Calculations on C_Si + F near the 4H-SiC/SiO2 interface (polar faces) (5.8 Å into the 4H-SiC from interface 1, the Si face, (0001), of 4H-SiC against SiO2) with HSE06 (remark: one site in one model; this method missed its lab check) yield an isotropic C-13 hyperfine coupling of the atom with the most spin at charge state 0 of 103.1 MHz.